DFT results

r2SCAN run on tetragonal BaLa₃Pd (I4mm) finished: mass density = 5.545 g/cm³, mean nearest-neighbour distance = 2.975 angstrom, length of lattice vector a = 5.917 angstrom, lattice constant c = 11.30 angstrom, average La-site bond length (first coordination sphere) = 2.945 angstrom
r2SCAN run on Al4Sb3Se (Pmm2) finished: mass density = 5.076 g/cm³, mean nearest-neighbour distance = 2.797 angstrom, length of lattice vector a = 4.025 angstrom, unit cell dimension b = 6.434 angstrom, lattice constant c = 6.976 angstrom, avg. NN distance at the Al site (6 neighbors) = 2.827 angstrom
HSE06 run on trigonal SrCoO₆I (P312) finished: mass density = 5.195 g/cm³, mean nearest-neighbour distance = 1.951 angstrom, length of lattice vector a = 4.999 angstrom, lattice constant c = 5.456 angstrom, avg. NN distance at the Co site (6 neighbors) = 1.905 angstrom
r2SCAN run on tetragonal Co₂NiCdN (P4/mmm) finished: mass density = 8.949 g/cm³, mean nearest-neighbour distance = 2.070 angstrom, length of lattice vector a = 3.815 angstrom, lattice constant c = 3.862 angstrom, avg. NN distance at the Cd site (12 neighbors) = 2.709 angstrom